First-principles data

compound  space group  case  functional  result
In6SbAs2P3  P31m, #157  +1% equibiaxial strain in (0001)  PBE  lattice constant a 7.582 Å; lattice constant c 7.105 Å; density 4.946 g/cm³; mean distance to the nearest neighbour 2.637 Å; shortest distance from As to its first shell of neighbours 2.655 Å; longest distance from As to its first shell of neighbours 2.699 Å
FeNiTe2  P-3m1, #164  -  PBEsol  lattice constant a 3.891 Å; lattice constant c 5.213 Å; density 8.982 g/cm³; mean distance to the nearest neighbour 2.576 Å; shortest distance from Ni to its first shell of neighbours 2.607 Å; longest distance from Ni to its first shell of neighbours 2.630 Å